Computed values

According to rev-vdW-DF2//r2SCAN+rVV10, the reaction Zr* + CH3CN(g) → Zr(CH3CN)* at the added Zr atom (originally bonded to 6 F) on β-ZrF4(100) with one ZrF4 adunit (1.54 nm² cell) (remark: not checked against measurements) has a reaction energy ΔE for taking up the ligand of -1.41 eV.
At the r2SCAN+rVV10 level, the reaction Al(NH2)* + F* + NH3(g) → Al(NH2)2* + HF(g) at a top Al atom (originally bonded to 6 F) on six-coordinate site of α-AlF3(01-12) (1.92 nm² cell) (remark: not checked against measurements) shows a reaction energy ΔE for taking up the ligand of 0.57 eV.
At the ωB97M-V//r2SCAN+rVV10 level, the reaction Hf(OCH3)2* + F* + Si(CH3)3(OCH3)(g) → Hf(OCH3)3* + SiF(CH3)3(g) at a top Hf atom (originally bonded to 6 F; already out on the surface, 6.3 Å from its lattice site) on fluorinated m-HfO2(-111) with 18.3 F/nm² (in a rebuilt form of the surface, 1.31 nm² cell) (remark: not checked against measurements; includes a rearrangement of the surface; the surface has many rebuilt forms, and lower ones may exist; the surface is metastable, as it has a lower form) shows a reaction energy ΔE for taking up the ligand of -0.35 eV.
According to r2SCAN+rVV10, the reaction Zn* + TMEDA(g) → Zn(TMEDA)* (TMEDA = tetramethylethylenediamine) at the added Zn atom (originally bonded to 5 F) on ZnF2(110) + 1 ZnF2 unit (1.65 nm² cell) (remark: not checked against measurements) has a reaction energy ΔE for taking up the ligand of -2.57 eV.
At the r2SCAN+rVV10 level, the reaction In(SCH3)* + F* + CH3SH(g) → In(SCH3)2* + HF(g) at a top In atom (originally bonded to 6 F) on InF3(01-12) (1.17 nm² cell) (remark: not checked against measurements) shows a reaction energy ΔE for taking up the ligand of 0.08 eV.
According to r2SCAN+rVV10, the reaction Hf(OH)2* + F* + H2O(g) → Hf(OH)3* + HF(g) at a top Hf atom (originally bonded to 6 F) on HfF4(100) (1.52 nm² cell) (remark: not checked against measurements) has a reaction energy ΔE for taking up the ligand of 0.34 eV.